## Cd5S3SeTe [Imm2], (010) surface, 6.4 Å film
BEEF-vdW results
IP: 5.4 eV

## full-Heusler AuBa$_{2}$Sb (110), 14.3 Å thick
r2SCAN+D3(BJ) results
IP: 3.2 eV

## LuLiSTe (11$\bar{2}$0) [#156], 8.2 Å thick
r2SCAN+D3(BJ)+SOC results
IP: 5.5 eV

## AuBa$_{2}$N (11$\bar{2}$0) [#166], 6.0 Å thick
DFT-PBEsol results
IP: 2.8 eV

## vacancy-ordered double perovskite Cs2TeCl6 [Fm-3m], (111) surface, 12.0 Å film
DFT-PBEsol results
IP: 6.0 eV

## IrSiTe (010) [#14], 9.4 Å thick
TASK results
IP: 4.9 eV

## CaMgF4, (001) film, about 8 Å thick (on the ordered crystal's own axes)
hybrid DFT (HSE06) results
IP: 9.0 eV

## Al$_{2}$Mg$_{2}$Se$_{5}$ [#164], freestanding sheet, 1 layer thick
HSE06+D3 results
IP: 5.4 eV

## CuBaAs (110) [#109], 9.4 Å thick
hybrid DFT (HSE06) results
IP: 3.6 eV

## CdPb$_{4}$S$_{5}$ (100) [#71], 8.2 Å thick
DFT (r2SCAN) results
IP: 4.9 eV

## CmCl$_{3}$ (0001) [#176], 10.3 Å thick
optPBE-vdW results
IP: 6.7 eV

## SrMg2O3 [Immm], (100) surface, 10.0 Å film
hybrid DFT (HSE06) results
IP: 5.4 eV